Calculated properties

formula  system  theory  remark  mean internuclear distance r of the bonds taking part in the stretch [angstrom]
Q³ α-cristobalite SiO2(101) surface (4.9 SiOH nm⁻²)  band of the O-H stretch of hydrogen-bonded OH bonded to Hf and Si (one mode per cell) at the reacting site after the step O-H* + HfI4 → O-HfI3* + HI, A_cell = 1.6 nm²  HSE06-D3(BJ)  the product may have lower forms  0.974
Si(100)-(2×1), with one H on each dimer atom  band of the Ru-C stretch of CH bonded to two C and Ru (mixed with the skeletal bend at CH bonded to two C and Ru; one mode per cell) at the reacting site after the step Si-H* + Ru(EtCp)(dmpd) → Si-Ru(EtCp)* + Hdmpd (dmpd = 2,4-dimethylpentadienyl), 1.2 nm² cell  rev-vdW-DF2  the product may have lower forms  2.158
β-Si3N4(0001) with 6.0 NH2 and 6.0 NH per nm²  band of the C-C stretch of CH2 bonded to C and Si (mixed with the rock of CH3 bonded to C; C-C stretch of CH3 bonded to C; the lower in wavenumber of 2 such; one mode per cell) at the reacting site after the step N-H* + Si(nPr)Cl3 → N-Si(nPr)Cl2* + HCl, 1.5 nm² cell  rev-vdW-DF2  the product may have lower forms  1.532